Calculated properties

According to r2SCAN+rVV10, CdIn₃AsTe₄ (#1) has a D_calc of 5.72 g/cm^3, an E_compound − E_competing phases of 7 meV per atom and an atomization energy per atom of 2.92 eV/atom.
According to r2SCAN, CsNbN2 (Fd-3m) has a D_calc of 4.79 g/cm^3, an E_compound − E_competing phases of 9 meV per atom and an atomization energy per atom of 5.18 eV/atom.
At the r2SCAN+U level, beta-Fe₂Mo₃O₁₂ shows a D_calc of 3.49 g/cm^3 and an E_compound − E_competing phases of -12 meV per atom.
According to PBEsol, La2YIr (Pnma) has a D_calc of 8.14 g/cm^3, an E_compound − E_competing phases of 30 meV per atom and a total DOS at the Fermi energy of 1.17 per eV per atom.
According to r2SCAN, m-ZrO₂ has a D_calc of 5.78 g/cm^3 and an atomization energy per atom of 7.53 eV/atom. Experimentally, it has a density of 5.82 g/cm³ (baddeleyite, measured specific gravity, natural mineral) and a cohesive energy of 7.562 eV per atom (monoclinic, 0 K).
According to r2SCAN, Nd₂O₂Se (#164) has a D_calc of 6.78 g/cm^3 and an E_compound − E_competing phases of -119 meV per atom.
According to r2SCAN+rVV10, Sc₂SeS₂ (#71) has a D_calc of 3.44 g/cm^3, an E_compound − E_competing phases of 16 meV per atom and an atomization energy per atom of 5.58 eV/atom.
According to r2SCAN, Mg₂PdIn₂ (#139) has a D_calc of 6.19 g/cm^3, an E_compound − E_competing phases of 58 meV per atom, an atomization energy per atom of 2.80 eV/atom and a total DOS at the Fermi energy of 0.42 per eV per atom.
At the r2SCAN level, In₂TeS₄ (#12) shows a D_calc of 4.38 g/cm^3 and an E_compound − E_competing phases of 72 meV per atom.
According to r2SCAN, V₃Ni₇ (#12) has a D_calc of 8.48 g/cm^3, an E_compound − E_competing phases of 5 meV per atom, an atomization energy per atom of 4.88 eV/atom and a total DOS at the Fermi energy of 0.58 per eV per atom.
At the r2SCAN level, Ti4V3 (P21/m) shows a D_calc of 5.04 g/cm^3, an E_compound − E_competing phases of 8 meV per atom, an atomization energy per atom of 4.68 eV/atom and a total DOS at the Fermi energy of 0.87 per eV per atom.
According to r2SCAN, CsBrO₄ (#141) has a D_calc of 3.78 g/cm^3, an E_compound − E_competing phases of 256 meV per atom and an atomization energy per atom of 2.67 eV/atom.
At the r2SCAN+U level, Ba₈Mn₈O₂₁ (#6) shows a D_calc of 5.91 g/cm^3 and an E_compound − E_competing phases of -1 meV per atom.
At the r2SCAN level, MnOs (#221) shows a D_calc of 15.13 g/cm^3, an E_compound − E_competing phases of 56 meV per atom, an atomization energy per atom of 5.73 eV/atom and a total DOS at the Fermi energy of 0.43 per eV per atom.
According to r2SCAN, Nb₂FeB₂ (#127) has a D_calc of 7.65 g/cm^3, an E_compound − E_competing phases of 17 meV per atom, an atomization energy per atom of 6.63 eV/atom and a total DOS at the Fermi energy of 0.32 per eV per atom.
At the r2SCAN+rVV10 level, Tl6Te3S (C2/m) shows a D_calc of 8.43 g/cm^3, an E_compound − E_competing phases of 41 meV per atom, an atomization energy per atom of 2.77 eV/atom and a total DOS at the Fermi energy of 0.03 per eV per atom.